## HfPd14Al (P4/mmm), neutral Pd vacancy (site 2 of 5), 32-atom cell
HSE results
density of states within about 0.4 eV of the Fermi energy: 0.670 states/eV per atom

## AuCu7Sn8 (P2/m, #10), point defect Bi_Sn (site 3 of 3), 1/16 substitution
HSE results
density of states within about 0.4 eV of the Fermi energy: 0.292 states/eV per atom

## PdAl2 (Fm-3m, #225), point defect Mo_Al, 1/32 substitution
r2SCAN+D3(BJ) results
density of states within about 0.4 eV of the Fermi energy: 0.380 states/eV per atom

## TiRuPtAl (P4mm, #99), point defect Nb_Ti, 1/8 substitution
HSE results
density of states within about 0.4 eV of the Fermi energy: 0.361 states/eV per atom

## Ca2SnBiO6 (R3), neutral Ca interstitial, 30-atom cell
HSE results
remark: doubtful: the average over energy may be far from the value at the Fermi level itself, and can even change the other way
density of states within about 0.4 eV of the Fermi energy: 0.086 states/eV per atom

## Ti3Ir2PdZnIn2 (Amm2, #38)
BLYP results
density of states within about 0.4 eV of the Fermi energy: 0.646 states/eV per atom

## Ru2O5 (C2/m), neutral Ru vacancy, 28-atom cell
r2SCAN+D3(BJ)-ATM results
density of states within about 0.4 eV of the Fermi energy: 0.512 states/eV per atom

## Rh2PtSn (P4/mmm)
AM05 results
density of states within about 0.4 eV of the Fermi energy: 0.872 states/eV per atom

## ZrTi5C6 (P-3m1, #164), vanadium dopant on a Ti site (site 1 of 3), dopant: V, 5%
HSE results
density of states within about 0.4 eV of the Fermi energy: 0.119 states/eV per atom

## WNbS4 (P-6m2, #187), neutral point defect Va_Nb, cell size N_atoms = 24
rev-vdW-DF2 results
density of states within about 0.4 eV of the Fermi energy: 0.279 states/eV per atom

## WAl5 (P6322, #182), point defect In_W, 1/8 substitution
optB86b-vdW results
density of states within about 0.4 eV of the Fermi energy: 0.288 states/eV per atom

## BaAu3Ge (C2/m, #12), point defect Sb_Ge, 1/6 substitution
LDA results
density of states within about 0.4 eV of the Fermi energy: 0.387 states/eV per atom

## Hf3Zr2TaN6 (P3m1), O substituting for N (site 5 of 6), 1 in 24
GGA-PBEsol results
density of states within about 0.4 eV of the Fermi energy: 0.288 states/eV per atom

## WRh3 (P63/mmc)
HSE12 results
density of states within about 0.4 eV of the Fermi energy: 0.480 states/eV per atom

## Pt2Co2SiGe (P4mm, #99), point defect Al_Si, 1/4 substitution
r2SCAN+rVV10 results
density of states within about 0.4 eV of the Fermi energy: 0.513 states/eV per atom
spin polarization ratio near the Fermi energy: -56.35 %
total spin magnetic moment of the cell: 7.548 μ_B
largest local spin magnetic moment μ_spin: 1.455 μ_B

## Ba2Au4ZnGe3 (P-4m2), Sb substituting for Ge (4-fold site), 16.7% Sb
r2SCAN+SOC results
density of states within about 0.4 eV of the Fermi energy: 0.428 states/eV per atom

## Sr2CaZn9 (C2/m, #12)
GGA-PBEsol results
density of states within about 0.4 eV of the Fermi energy: 0.467 states/eV per atom

## Ir3Pt (P4/mmm, #123)
optB88-vdW results
density of states within about 0.4 eV of the Fermi energy: 1.081 states/eV per atom

## Hf4SSe5Te2 (P3m1, #156), neutral point defect Va_Hf (site 2 of 4), cell size N_atoms = 36
HSE06+D3(BJ) results
density of states within about 0.4 eV of the Fermi energy: 0.077 states/eV per atom

## CaCu2O3 (Pmmn, #59), point defect Sb_Cu, 1/16 substitution
r²SCAN results
density of states within about 0.4 eV of the Fermi energy: 0.293 states/eV per atom

## Mg2Ta2Ir3 (R-3m, #166), point defect Ru_Ir (11-fold site), 1/12 substitution
HSE results
density of states within about 0.4 eV of the Fermi energy: 0.287 states/eV per atom

## Ti4InSbN2 (P-6m2), neutral In-on-Sb antisite, 32-atom cell
LDA results
density of states within about 0.4 eV of the Fermi energy: 0.614 states/eV per atom

## CoCuSn2 (P-6m2), neutral Sn vacancy (next to 6 Co), 32-atom cell
GGA-PBEsol results
density of states within about 0.4 eV of the Fermi energy: 0.743 states/eV per atom

## Sc4PAsBi2 (P2/m, #10), neutral point defect Bi_As, cell size N_atoms = 32
r2SCAN+SOC results
density of states within about 0.4 eV of the Fermi energy: 0.289 states/eV per atom

## Zr3Ni4Si2 (P31m, #157)
GGA-PBEsol results
density of states within about 0.4 eV of the Fermi energy: 0.796 states/eV per atom

## LaAl (Cmcm), Cd substituting for Al (10-fold site), 1 in 16
r²SCAN results
density of states within about 0.4 eV of the Fermi energy: 0.619 states/eV per atom

## CaCu4Al8 (C2/m, #12), point defect Pb_Al (14-fold site), 1/16 substitution
r²SCAN results
density of states within about 0.4 eV of the Fermi energy: 0.233 states/eV per atom

## IrSn (P-3m1, #164), point defect Mo_Sn, 1/18 substitution
r²SCAN results
density of states within about 0.4 eV of the Fermi energy: 0.403 states/eV per atom

## MgLu3Rh3ZnCu (Pm, #6)
GGA-PBEsol results
density of states within about 0.4 eV of the Fermi energy: 0.448 states/eV per atom
mixing enthalpy with respect to Amm2 MgLu3Rh3Zn2 and Amm2 MgLu3Rh3Cu2: -4.391 meV atom⁻¹

## ZrNbTi6Si8 (P2/m, #10)
BEEF-vdW results
density of states within about 0.4 eV of the Fermi energy: 0.614 states/eV per atom

## Rh4ZnGe2 (P4/mmm, #123), neutral point defect N_i, cell size N_atoms = 28
GGA-PBEsol results
density of states within about 0.4 eV of the Fermi energy: 0.311 states/eV per atom

## Nb2Ge (I4/mcm), neutral N interstitial, 24-atom cell
rev-vdW-DF2 results
density of states within about 0.4 eV of the Fermi energy: 0.667 states/eV per atom